| crystal | symmetry | system | functional | remark | result |
|---|---|---|---|---|---|
| rhombohedral MgZn4S5 | R3m | - | DFT (r2SCAN) | - | calculated smallest direct gap 2.829 eV |
| TiGeSi | Fdd2 | (010) surface, 10.7 Å film | DFT-PBE | - | density of states within about 0.2 eV of the Fermi level 0.627 states/eV per atom |
| AlGa5As4Sb2 | P1 | - | DFT (r2SCAN) | - | mean electron mass 0.06 m_e |
| Na2TaNbS6 | R3 | - | DFT (LDA) | - | calculated band gap 0.85 eV |
| trigonal Al2AsSb | P3m1 | - | DFT-PBE | - | mean electron mass 0.10 m_e |
| rhombohedral CdNiTi2O6 | R3 | Ag atom occupying a Cd lattice site, substituted fraction x = 1/4 | PW91 | - | net spin moment of the cell 9 μB; largest spin moment on one atom 1.599 μB |
| cubic AlIn3P4 | P-43m | - | PBE+D4 | - | shear modulus (Hill average) 34.32 GPa; Young's modulus (Hill average) 88.67 GPa; energy of mixing from InP and AlP in the F-43m structure 8.504 meV/atom; Poisson's ratio (Hill average) 0.292; Vickers hardness (empirical estimate) 5.183 GPa; longitudinal speed of sound in a polycrystal 5.225 km/s |
| monoclinic Cs2MnTe2 | C2/c | - | HSEsol | - | calculated widest gap near the Fermi level 2.912 eV; calculated gap between filled and empty levels 2.912 eV; largest spin moment on one atom 4.418 μB |
| WSe2 | - | Ga substituting for W in a sheet, 1 in 12 | DFT-PBEsol | - | work function 4.86 eV |
| rhombohedral BiFeO3 | - | neutral F in an interstitial position, 30-site supercell | DFT (LDA) | - | net spin moment of the cell 1 μB; largest spin moment on one atom 3.915 μB |
| trigonal SiGe | P3m1 | (11-20) facet, H-terminated 7.9 Å slab | DFT-PBE | - | distance between the film's outermost nuclei other than H 6.033 Å; shortest distance between two atoms other than H 2.355 Å |
| Ga4Te2SeS | P3m1 | - | HSE06@PBE | - | calculated band gap 0.62 eV |
| orthorhombic Hf3Zr | Pmm2 | neutral Hf on the Zr site, 32-site supercell | DFT-PBEsol | - | density of states within about 0.4 eV of the Fermi level 0.934 states/eV per atom |
| monoclinic Pb5SeTe4 | C2/m | - | DFT-PBE | doubtful | hole mass (harmonic mean over directions) 0.141 m_e |
| orthorhombic In2AuSb3 | Imm2 | (010) facet, 20.9 Å thick layer | r2SCAN+rVV10 | - | density of states within about 0.2 eV of the Fermi level 0.488 states/eV per atom |
| hexagonal NbMo3N4 | P-6m2 | W atom occupying a Nb lattice site, substituted fraction x = 1/4 | LAK | doubtful: the cells may differ in a second way, such as a distortion that only some of them made, so their differences needn't come from the stated change | density of states within about 0.4 eV of the Fermi level 0.334 states/eV per atom |